{"formula": "CoSi2", "sg": "Fm-3m", "case": "Ga on Co's site", "xc": "PBEsol + defect scattering theory", "remark": "not checked against measurements", "residual resistivity in the dilute limit [μΩ cm per at.%]": 3.77}